Calculated properties

transition-state theory on ωB97M-V//r2SCAN+rVV10 predicts that methoxo(methyl)bis(methylcyclopentadienyl)hafnium adsorbed on a full inhibitor layer of acetic acid (bound by AcOH + OH* → C2H3O2* + H2O; 3.4 per nm²) on a-SiO2 with a surface OH coverage of 4.1 per nm² (surface cell area 1.45 nm², p = 10 Pa) (remark: not checked against measurements; one patch of a glass that a learned potential made; the slab has a lower form; with estimated vibrations) has a log10 of the equilibrium fractional coverage by the intact molecule, ignoring reactions (250 °C) of -6.4.
optB86b-vdW on r2SCAN geometries predicts that copper hopping between interstitial positions in Zr (#194) (remark: not checked against measurements; a lower path may be missing; activation energies built on it missed their lab check) has a migration barrier (in all three dimensions) of 0.23 eV.
r2SCAN+rVV10 gives a surface N atom (bonded to 2 H and Si, and to Hf of the adsorbate; donating an H bond to N; level with the adsorbate-free surface's top heavy atom) beside intact adsorbed Hf(OEt)4 on β-Si3N4(0001) with 6.0 NH2 and 6.0 NH per nm² (coverage 0.67 per nm²) a bond length N-H of 1.02 Å, a bond length N-Si of 1.77 Å, a bond length N-Hf (to the adsorbate) of 2.35 Å and a hydrogen-bond length from H to its acceptor (donated to N) of 2.05 Å.
detailed balance with unit sticking on optB88-vdW//rev-vdW-DF2 gives SiHCl3 on the (110) surface of molybdenum (remark: the same calculation in rev-vdW-DF2 missed its lab check on binding energies; some starts fell apart, so it may be short-lived) a log10 of the desorption rate constant in s⁻¹ (200 °C) of 9.8, a log10 of the desorption rate constant in s⁻¹ (300 °C) of 10.8 and a log10 of the desorption rate constant in s⁻¹ (400 °C) of 11.5.
harmonic transition-state theory on r2SCAN+rVV10//rev-vdW-DF2 gives Cl atom transfer from adsorbed SiCl4 to the Si-terminated Mo3Si(110) surface, leaving SiCl3* (remark: the same calculation in rev-vdW-DF2 missed its lab check on barriers; DFT didn't follow the whole path) a log10 of the forward rate constant in s⁻¹ (200 °C) of 8.4, a log10 of the forward rate constant in s⁻¹ (300 °C) of 9.1, a log10 of the forward rate constant in s⁻¹ (400 °C) of 9.5, a log10 of the backward rate constant in s⁻¹ (300 °C, per site at unit coverages) of 0.1 and a log10 of the reaction probability per collision from the gas (300 °C) of -2.9.
rev-vdW-DF2 predicts that Co on S's site in free-standing monolayer 2H-MoS2 has a most stable charge with Fermi level in mid gap of 0.00 e.
optB88-vdW//rev-vdW-DF2 predicts that the reaction SiCl2F2* → SiClF2* + Cl* on Ru/Si-terminated CsCl-type RuSi(110) (remark: the same calculation in rev-vdW-DF2 missed its lab check) has an activation barrier from the adsorbed reactant of 0.73 eV and an energy of the transition state relative to the gas-phase reactant of 0.30 eV.
r2SCAN on r2SCAN+rVV10 geometries gives N impurity replacing O at the 180° DW on (010) in the polar o-phase (Pca2_1) of HfO2 (with the tetragonal pattern reversed and the polar layers in register, which is locally Pbca, charge -1, defect at (0.25, 0.25, 0.25) of the non-polar parent's cell, 4-fold O site, one defect per 53 Å² of wall, wall moving with oxygen staying in its cation tetrahedron) (remark: not checked against measurements; uncorrected for its images' field, which can attract the wall) a barrier for the wall to step through the defect (easier direction) of 2.222 eV, a barrier for the wall to step through the defect (harder direction) of 2.224 eV, a highest overall climb for the wall to pass the defect (easier direction) of 2.222 eV and a highest overall climb for the wall to pass the defect (harder direction) of 2.224 eV.
RPBE//rev-vdW-DF2 gives breakdown of CHC(C)NCHC already adsorbed on nickel (111) into CCHNCC* and CH* (remark: not checked against measurements) a reaction energy (each species adsorbed separately) of -0.27 eV.
rev-vdW-DF2 predicts that the band of the torsion of OH bonded to Ga (mixed with the bend of OH bonded to two Zn; 2 modes per cell) on amorphous InGaZnO4 with 6.9 OH per nm² (1.2 nm² cell) (remark: not checked against measurements; one small patch, and a learned potential made the glass) has an infrared intensity (per cell, field normal to the surface) of 2.3 km/mol.
HSE06 predicts that monoclinic (P21/c) ZrO2 with La on 12.5% of the cation sites and compensating vacancies on 3.12% of the O sites, with the dopants filling adjacent cation planes in turn, normal to the polar phase's b axis (stress-free, Zr28La4O62 cell) (remark: not checked against measurements) has a mean optical permittivity of 4.44.
r2SCAN gives an O atom (bonded to 2 In and 1 Zn; 3.00 Å from the defect) at interstitial H (charge -1; as a hydroxyl; nearest metals Zn at 2.3 Å, Zn at 2.4 Å, Zn at 2.5 Å, In at 2.5 Å and Zn at 2.7 Å) in amorphous In-Ga-Zn oxide (In:Ga:Zn = 2:1:3) (remark: not checked against measurements; a learned potential made the glass; it may ionize in a larger cell; metals trap two of the electrons, and in HSE06 such forms are almost never as stable as charge +1; includes a lasting rearrangement of the glass; without the cell's charged background, about 0.2 eV higher per unit of positive charge; with the core hole its sign may differ) an initial-state O 1s binding-energy shift (relative to its element's mean in the defect-free film) of -0.90 eV and an initial-state O 1s binding-energy shift (relative to the same atom without the defect) of -0.03 eV.
r2SCAN+rVV10 on rev-vdW-DF2 geometries predicts that an ordered monolayer of the thiol C6H6S (R-SH → RS* + H*, R = phenyl, H* on a surface anion) on bare monoclinic ZrO2(-111) substrate (remark: not checked against measurements; a small difference, which magnifies errors; at one density or more, protons moved, so the layer isn't quite the equation's product) has a reaction energy per added molecule (on going from 2.25 to 4.51 per nm², negative if favourable) of -0.7 eV.
PBE0-D3(BJ)/SMD//B3LYP-D4 gives Si–Si bond cleavage in the silicon cluster model Si(SiH3)F2-SiH3 by HF and acetic acid in aqueous solution (3 more waters included explicitly, 1 mol dm⁻³ etchant with its components already associated, proceeds associatively) (remark: this method missed its lab check; the change with temperature is unreliable; rough, as its top isn't a saddle; B3LYP-D4 and ωB97M-V disagree, so the saddle may be misplaced) a log10 of the Eyring rate per bond in s⁻¹ (80 °C, 1 mol/L of preassociated etchant) of -0.4.
r2SCAN predicts that a Zn atom (bonded to 4 O; to 5 O without the defect; 2.57 Å from the defect) at an O vacancy (charge +2; the missing O was bonded to 2 In and 2 Zn; nearest metals Zn at 1.9 Å, In at 2.2 Å, In at 2.3 Å, Zn at 2.6 Å and Ga at 3.2 Å) in amorphous phase of In-Ga-Zn-O with 5:1:6 cation stoichiometry (remark: not checked against measurements; a learned potential made the glass; without the cell's charged background, about 0.2 eV higher per unit of positive charge; with the core hole its sign may differ) has an initial-state Zn 1s binding-energy shift (relative to its element's mean in the defect-free film) of 0.46 eV and an initial-state Zn 1s binding-energy shift (relative to the same atom without the defect) of 0.34 eV.
HSE06-D3(BJ)//r2SCAN+rVV10 gives the reaction O-[C4H12NSi]* + HfI4 → O-HfI3* + [C4H12NSi]I at a full inhibitor layer of bis(dimethylamino)dimethylsilane (bound by SiMe2(NMe2)2 + H* → SiC4H12N* + C2H7N; 1.7 per nm²) on a-HfO2 with a surface OH coverage of 6.7 per nm² (lateral cell area: 1.19 nm²) (remark: not checked against measurements; an unconfirmed saddle; one patch of a glass that a learned potential made) a transition-state energy (relative to the separated reactants) of 0.87 eV and an activation barrier (from the adsorbed state) of 1.85 eV.
PBEsol predicts that Cl on N's site in wurtzite AlN (P63mc) (charge +2) has an on-site force constant of Cl (softest direction) of 9.2 eV/Å², an on-site force constant of Cl (intermediate direction) of 10.7 eV/Å² and an on-site force constant of Cl (stiffest direction) of 10.7 eV/Å².
TASK on r2SCAN geometries gives Sn-doped InGaZnO4 (R3m, 25% of Zn sites substituted, 3.1×10²¹ cm⁻³) (layered Ga/Zn ordering, periodically repeated neutral impurities, r2SCAN lattice of the pure host crystal, spin-orbit coupling not included) (remark: not checked against measurements; the conduction band edge is ill-defined) a shift on doping of the lowest level into which the conduction band edge splits of -1.066 eV, a spectral weight of the lowest level into which the conduction band edge splits of 71 %, a shift on doping of the second-lowest level into which the conduction band edge splits of 1.408 eV and a spectral weight of the second-lowest level into which the conduction band edge splits of 28 %.
optB88-vdW//r2SCAN+rVV10 predicts that the reaction RuO4 → RuO4* (between the inhibitors) at a full inhibitor layer of benzotriazole (bound by benzotriazole → C6H4N3* + ½ H2; 5.0 per nm²) on bare TiN(100) surface (lateral cell area: 1.78 nm²) (remark: not checked against measurements) has a reaction energy (from the separated reactants to the adsorbed products) of -2.79 eV.
PBEsol on r2SCAN geometries predicts that a molybdenum atom occupying a zirconium lattice site (Mo(Zr)) in ZrN (#225) (Δμi ≤ 0 and vacancy E_f ≥ 0 as the only bounds on the rich limits, no limits from other compounds) (remark: not checked against measurements) has a solution energy (Zr-rich, Mo from bulk Mo) of 2.73 eV and a solution energy (N-rich, Mo from bulk Mo) of -0.24 eV.
rev-vdW-DF2 gives the reaction Si2* → 2 Si* on Si-terminated TaSi2(10-12) (remark: not checked against measurements; the surface itself rearranges) a reaction energy (each species adsorbed separately) of 0.32 eV.
LDA predicts that Ga0.75Sc0.25N (wurtzite), Y content 12.5% of cation sites (fully relaxed, single Ga30Sc12Y6N48 SQS, single domain) (remark: not checked against measurements) has an elastic constant C11 of 260 GPa, an elastic constant C12 of 148 GPa, an elastic constant C13 of 126 GPa, an elastic constant C33 of 195 GPa and an elastic constant C44 of 74 GPa.
RPBE gives Sc replacing Al at the Σ3 (112) symmetric tilt boundary about [1-10] in Cu3Au-type Al3Sc (antisite atoms at a planar density of 1 per 1.64 nm²) (remark: not checked against measurements) a segregation energy from a substitutional site in bulk Al3Sc (negative if bound) (most stable site) of -1.57 eV.
RPBE + transition-state theory with r2SCAN vibrations predicts that Zr2Si (#140) (off-stoichiometric, +0.2 at.% Si) (remark: the same calculation in r2SCAN missed its lab check on diffusion in compounds; a lower path may exist) has a Arrhenius activation energy at 300 °C of the net-transport (not tracer) diffusivity of whole formula units (in the basal plane) of 4.30 eV, a log10 of the net-transport (not tracer) diffusivity of whole formula units in cm²/s at 100 °C (in the basal plane) of -59.0, a log10 of the net-transport (not tracer) diffusivity of whole formula units in cm²/s at 300 °C (in the basal plane) of -38.8 and a log10 of the net-transport (not tracer) diffusivity of whole formula units in cm²/s at 400 °C (in the basal plane) of -33.2.